r²SCAN gives He migration by the interstitial mechanism in Ni2Si (Pnma) (at the highest saddle for diffusion along [010], He next to 3 Ni and 1 Si) a d_min(He-Ni) of 1.75 Å, a d_min(He-Si) of 2.07 Å, a shortest distance from He to any Ni site of the undistorted host lattice of 1.37 Å and a He hop length of 1.25 Å.